With LDA, we obtain for K2Fr2OCl2 (I4/mmm, no. 139) (remark: doubtful: it includes the strain energy of another functional's geometry) an enthalpy of formation of -1.73 eV per atom.

Calculations on Ti2ZrHfN2 (Pm, no. 6) with HSE06 yield a calculated electronic band gap of 0.00 eV.

Calculations on KRbS (F-43m, no. 216) with PBEsol yield a bulk modulus B0 of 19 GPa.

Calculations on Ta5Ru (P4/mmm) with r²SCAN yield a phonon-limited basal-plane resistivity at 300 K of 10.89 μΩ cm, a c-axis ρe-ph at 300 K of 29.71 μΩ cm, an electron-phonon interaction constant lambda of 0.453 and an electron MFP at 300 K of 7.089 nm.

With PBEsol, we obtain for PtIrW2 (P4/mmm, no. 123) a room-temperature resistivity of 11.5 μΩ cm.

Calculations on PbSn2Ba6Ge3 (C2, no. 5) with LDA (remark: doubtful: it includes the strain energy of another functional's geometry) yield a ΔH_mix relative to Ba2SnGe (Amm2) and Ba2PbGe (Amm2) of 0.027 meV atom⁻¹.

Calculations on PbAg4SiS6 (Cm, no. 8) with r²SCAN yield an atomic volume of 23.4 A^3/atom.

With HSE06, we obtain for Sn2TiSr3O9 (P-3m1, no. 164) a calculated electronic band gap of 4.79 eV.

With LAK, we obtain for La3AuAl3Si2 (P-62m) an enthalpy of formation of -0.62 eV per atom.

With PET-OMAD-S (machine-learned potential), we obtain for Zr2AgAl (P4/mmm) (+1% uniaxial strain along [110]) a lowest zone-centre optic mode frequency (negative when imaginary) of 101.9 cm⁻¹.

Calculations on Al4P2AsSb (Amm2, no. 38) (+1.5% biaxial strain in the (001) plane) with HSE12 yield a calculated electronic band gap of 1.47 eV.

With PBEsol, we obtain for MgZnSSe (Pmm2) (+1% biaxial strain in the (001) plane) a strain energy of 0.714 meV atom⁻¹ and a mean in-plane stress σ∥ (positive = tensile) of 0.616 GPa.

Calculations on Pd3Pt (Pmm2, no. 25) with HSE12s (remark: doubtful) yield a mean density of states in a window of roughly ±0.2 eV centred on EF of 0.879 states/eV per atom and a ⟨vF⟩ of 4.933 10⁵ m/s.

With r²SCAN, we obtain for TiLi2TeO6 (R3, no. 146) a static relative permittivity of 14.4.

Calculations on SnSi7C8 (P-4m2, no. 115) with WC (remark: doubtful: it includes the strain energy of another functional's geometry) yield an enthalpy of formation of -0.08 eV per atom.

With r²SCAN+D3(BJ), we obtain for tetragonal scheelite VBiO4 (I4_1/a, no. 88) (-1% uniaxial strain along [001]) a strain energy of 0.519 meV atom⁻¹ and a uniaxial stress σ (positive in tension) of -1.330 GPa.